Task: estimate the r2SCAN meta-GGA result for cubic Sr2CdPb [Fm-3m, cubic].
Answer: total magnetic moment per atom 0.00 Bohr magnetons per atom

Task: estimate the r²SCAN+U result for trigonal CoZrBr6 [P-31c, trigonal] (remark: the magnetic order is undecided).
Answer: total magnetic moment per atom 0.00 Bohr magnetons per atom

Task: estimate the DFT (PBE) result for AlB2-type CrB2.
Answer: total magnetic moment per atom 0.00 Bohr magnetons per atom

Task: estimate the r²SCAN+D4 result for triclinic (POBr3)(P4O8) [P1, triclinic].
Answer: total magnetic moment per atom 0.00 Bohr magnetons per atom

Q: What does r2SCAN meta-GGA give for WNiSi [Pnma]?
A: The total magnetic moment per atom is 0.00 Bohr magnetons per atom.

Task: estimate the DFT (PBE) result for Be3B [P-3m1].
Answer: total magnetic moment per atom 0.00 Bohr magnetons per atom

Task: estimate the r²SCAN+U result for rhombohedral Li2MoTcO6 [R3, rhombohedral].
Answer: total magnetic moment per atom 0.00 Bohr magnetons per atom

Task: estimate the r2SCAN meta-GGA result for Tl2VO2(AsO4) [Pmc21].
Answer: total magnetic moment per atom 0.00 Bohr magnetons per atom